1. S₂Ti (R3̄m): optB86b-vdW net magnetic moment μ 0.0 μB per atom
2. Fe₅Pd₇ (P4/mmm): r²SCAN net magnetic moment μ 1.5 μB per atom
3. V7O13 (P-1): r²SCAN+U net magnetic moment μ 0.5 μB per atom
4. Cu₁₇Sc₂ (R3̄m): r²SCAN net magnetic moment μ 0.0 μB per atom
5. ordered Cs₀.₅Li₁.₅Te (C2/m): r²SCAN net magnetic moment μ 0.0 μB per atom
6. CFGdN₂ (Cmcm): r²SCAN net magnetic moment μ 0.0 μB per atom
7. Sc2Br2Cl (C2/m): r²SCAN net magnetic moment μ 0.0 μB per atom
8. Er3AlC (Pm-3m): r²SCAN (remark: 4f moments left out) net magnetic moment μ 0.0 μB per atom
9. La₂MgN₂ (I4/mmm): optB86b-vdW net magnetic moment μ 0.0 μB per atom
10. ordered Ag₂Te₀.₅Se₂.₅ (Pm): r²SCAN+rVV10 net magnetic moment μ 0.0 μB per atom
11. ordered CdTe₀.₇₅S₀.₂₅ (P4̄m2): r²SCAN+rVV10 net magnetic moment μ 0.0 μB per atom
12. Al₂CN₂Ti₅ (R3m): r²SCAN net magnetic moment μ 0.0 μB per atom